We ran r2SCAN+U on Ge2 O6 Ti1 [P4<sub>2</sub>/mnm] and found that its calculated band gap is 2.2 eV. We ran HSE06 hybrid DFT on H3 O15 Ru3 S2 [R3m] and found that its calculated band gap is 0.0 eV. We ran r2SCAN meta-GGA on TaFe2Rh [P3m1] and found that its calculated band gap is 0.0 eV. When cubic perovskite SrCrO3 [Pm-3m] is calculated with r2SCAN meta-GGA, the calculated band gap is 0.0 eV.